| compound | system | theory | remark | result |
|---|---|---|---|---|
| coincidence interface of Cu(111) with Al-terminated wurtzite AlN(0001) | 13:9 supercell match, relative rotation 13.9°, with the strain (-2.2% and -2.2%) applied to AlN | r²SCAN | an idealized interface | lowest formation energy of an interfacial Cu vacancy (against bulk Cu) 1.12 eV; lowest formation energy of an interfacial Cu interstitial (against bulk Cu) 2.27 eV |
| sapphire (Al2O3) | W_i center, most favourable atomic arrangement for each defect charge | DD-r2SCAN | the supercell may bias an open shell's anisotropy; not checked against measurements | slope of the formation energy with tensile biaxial strain in the (001) plane (charge +2, Fermi level at the valence band top) -335 meV/%; slope of the formation energy with tensile strain under uniaxial stress along [100] (charge +2, Fermi level at the valence band top) -118 meV/% |